First-principles data

formula & symmetry & system & functional & remark & result & measured \\
\hline
layered perovskite MoSr$_2$O$_4$ & I4/mmm & +0.8% biaxial strain in the (100) plane & PBEsol & - & mean density of states in a window of roughly ±0.2 eV centred on E$_F$ 0.353 states/eV per atom; total energy per atom referenced to zero strain 1.715 meV per atom; mean in-plane stress (negative in compression) 2.501 GPa & - \\
tetragonal PtTiSi$_2$ & P4/mmm & on the lattice of TiNiSi2 & PBE & - & mean density of states in a window of roughly ±0.2 eV centred on E$_F$ 0.549 states/eV per atom; mean Fermi velocity ⟨v$_F$⟩ 4.264 10⁵ m/s; elastic constant C$_{11}$ 300.0 GPa; elastic constant C$_{12}$ 306.0 GPa; elastic constant C$_{13}$ 204.3 GPa; elastic constant C$_{33}$ 359.1 GPa & - \\
Mg2Zn2SeTe3 & Pm & +1% biaxial strain in the (001) plane & PBEsol & - & V/N 29.3 Å3/atom & - \\
YB6 & Pm-3m & - & PBEsol & without LO-TO splitting & highest optical phonon frequency at Γ 1370 1/cm & - \\
CrCoS$_2$Br$_2$ & - & isolated sheet, -1% biaxial strain in its plane & PBE & - & theoretical E$_{gap}$ 0.00 eV & - \\
hexagonal ZnMgPF & P$\bar{6}$m2 & - & PBE+D3 & without LO-TO splitting & highest optical phonon frequency at Γ 387 1/cm & - \\
2H-SnS$_2$ & - & +0.8% biaxial strain in the (0001) plane & MACE-MPA-0+D3(BJ) (machine-learned potential) & - & V/N 22.4 Å3/atom & - \\
CuGaS2 & Pmm2 & - & PBEsol & - & theoretical E$_{gap}$ 0.53 eV & CuGaS2 (chalcopyrite, I-42d): band gap = 2.43 eV (300 K) \\